* Pd5Ni7, (100) film, about 12 Å thick ({10-12} on the underlying hexagonal axes), with Fe for the outermost Pd: HSE06 electronic density of states near the Fermi level (within about 0.2 eV) 0.290 states/eV per atom, electron spin polarization in an energy window around E_F -21.55 %, largest local spin magnetic moment μ_spin 3.370 μB
* ordered Sn0.2Ge0.6Si0.2 in R3m, gallium on the tin site (site 1 of 2), substituted fraction x = 1/6: OFR2 electronic density of states near the Fermi level (within about 0.4 eV) 0.101 states/eV per atom
* C3Ta2TiV3 in P3m1: PET-MAD-S 1.6 (machine-learned potential) polycrystalline shear modulus in the Voigt-Reuss-Hill approximation 73.75 GPa, E_Hill 197.5 GPa, C11 401.1 GPa, C12 93.23 GPa, C13 107.5 GPa, C33 417.6 GPa
* Zn5Se4Te in Imm2, neutral Li interstitial, 30-atom cell, from the pure elements: SCAN+rVV10 (remark: doubtful: it includes the strain energy of another functional's geometry) formation energy 0.6 eV
* BaPdTe in P63/mmc: HSE06 calculated largest energy gap near the Fermi level 0.656 eV, calculated energy gap between occupied and unoccupied states 0.656 eV
* HfMgN8Sc6 in C2/m, neutral lithium interstitial, 48-atom supercell: r2SCAN maximum change in position of a host atom 0.345 Å
* Hf2S2SeTe in P1: LDA electronic density of states near the Fermi level (within about 0.4 eV) 0.177 states/eV per atom
* CdSb4Sn2Zn in I-4: sX-LDA (remark: doubtful: the gap is so narrow that the bands may be inverted) average electron effective mass 0.02 m₀
* Al4Cr (110) surface in I4/m, 9.1 Å thick: HISS electronic density of states near the Fermi level (within about 0.2 eV) 0.335 states/eV per atom, electron spin polarization in an energy window around E_F 4.38 %, largest local spin magnetic moment μ_spin 3.546 μB
* Heusler Co2FeGe in Fm-3m: LAK cell volume per atom 12 Å³/atom
* MgCd2HgTe4 in R3m, (11-20) surface, 4.6 Å film: WC (remark: doubtful: it includes the strain energy of another functional's geometry) surface energy γ 0.3 J m⁻²
* As3La4Se in P2/c, neutral vacancy on the lanthanum sublattice (next to 4 As and 2 Se), 32-atom supercell: r2SCAN electronic density of states near the Fermi level (within about 0.4 eV) 0.163 states/eV per atom
* GeSSe3Zr in Cmc21, freestanding sheet, number of layers: 1: r2SCAN+D3(BJ) ionization potential 5.4 eV
* KNa4I5 in Immm, neutral I vacancy (site 2 of 3), 30-atom cell: vdW-DF-cx net magnetic moment of the simulation cell (spin only) 1.002 μB, largest local spin magnetic moment μ_spin 0.010 μB
* Al3Ga3In2Sb8 in P1, neutral indium-on-aluminum antisite (site 2 of 3), supercell size: 32 atoms, reference: pure elements: PBEsol formation energy 0.2 eV
* ZrRhPdAl in I-4m2, (100) surface, 8.3 Å film: SCAN+rVV10 (remark: doubtful: it includes the strain energy of another functional's geometry) surface energy γ 2.1 J m⁻²